Compound & Symmetry & System & Functional & Remark & Result \\
\hline
SrCaPt₂Mg & No. 44 & - & HISS+SOC & - & D(E) averaged from about 0.2 eV below to about 0.2 eV above EF 0.332 states/eV per atom \\
ordered InTe₀.₅Se₀.₅ & No. 187 & - & PET-OMAD-S+D3(BJ) (machine-learned potential) & - & lowest optical-branch frequency at the BZ center (negative for an imaginary mode) 23.95 cm⁻¹ \\
Sr2PtZn & P4/mmm & - & r²SCAN & - & room-temperature resistivity 21.5 μΩ·cm \\
Ir7Cu & Fm-3m & - & PBEsol & - & longitudinal sound speed in the polycrystalline material 5.343 km s⁻¹; vt (polycrystal) 2.967 km s⁻¹; elastic Debye temperature θD 410.0 K \\
Ta₂Nb₃V & No. 166 & - & LDA & - & D(E) averaged from about 0.4 eV below to about 0.4 eV above EF 1.054 states/eV per atom \\
ZnIn₂TiO₆ & No. 146 & uniaxially strained by -1.5% along [0001] & SCAN+rVV10 & - & mean atomic volume 11.4 A^3/atom \\
Hf₆CNO & No. 149 & uniaxially strained by -3% along [1-100] & r²SCAN & - & mean atomic volume 15.3 A^3/atom \\
ordered SnSe₀.₆Te₀.₄ & No. 71 & - & SCAN+rVV10 & - & computed band-gap energy 0.00 eV \\
Ca₂PdPt₃ & No. 166 & - & PET-OMat-S (machine-learned potential) & - & mean atomic volume 19.1 A^3/atom \\
Mg2Y3In & P-3m1 & - & r²SCAN & - & length of lattice vector a 5.347 Å; c-axis lattice parameter 6.553 Å; density ρ 4.402 g/cm3; nearest-neighbor distance averaged over all atoms 3.217 Å \\
Hf₂Sn₂O & No. 164 & - & r2SCAN-L & - & mean atomic volume 20.4 A^3/atom \\
Li₆NO₅I & No. 216 & - & vdW-DF2 & without LO-TO splitting & highest phonon wavenumber at q = 0 (without LO–TO splitting) 803 cm⁻¹ \\
LaY3 & P-6m2 & - & r2SCAN+SOC & - & D(E) averaged from about 0.2 eV below to about 0.2 eV above EF 1.728 states/eV per atom; average Fermi velocity 2.310 10⁵ m/s \\
orthorhombic Ga₂Se₃ & - & - & r²SCAN & - & density ρ 4.946 g/cm3; nearest-neighbor distance averaged over all atoms 2.382 Å; length of lattice vector a 3.856 Å; lattice constant b 11.65 Å; c-axis lattice parameter 5.627 Å; mean distance between the Se site and its first-shell neighbors 2.428 Å \\
ordered Al₀.₂₅In₀.₂₅Ga₀.₅As₀.₇₅Sb₀.₂₅ & No. 38 & +4.5% (001) biaxial strain & HSE06 & - & mean atomic volume 27.0 A^3/atom \\
Mg₃Rh₂Cu & No. 123 & - & LDA & - & mean atomic volume 14.3 A^3/atom \\
GaBN₂ & No. 115 & - & r²SCAN & - & elastic Debye temperature θD 952.4 K \\
ordered Cd₀.₅Mg₀.₅Se₀.₂₅Te₀.₇₅ & No. 160 & - & DD-RSH-CAM & - & computed band-gap energy 2.39 eV \\
PbS₂ & No. 60 & - & MACE-MPA-0 (machine-learned potential) & doubtful & mean atomic volume 26.6 A^3/atom \\
ordered CdS₀.₂₅Te₀.₆₂₅Se₀.₁₂₅ & No. 1 & - & SevenNet-l3i5 (machine-learned potential) & - & formation energy -0.52 eV per atom \\
Eu₄PtPd & No. 12 & - & LDA+U & - & total magnetic moment per atom 4.71 Bohr magnetons per atom \\
Mg₂Sc₃AlO₈ & No. 166 & - & HSE06 & - & computed band-gap energy 6.11 eV \\
CaO2 & Immm & - & vdW-DF-cx & - & mean atomic volume 12.7 A^3/atom \\
SrO₂ & No. 33 & - & PBEsol & - & maximum zone-centre vibrational frequency of the computational cell 884.2 cm⁻¹ \\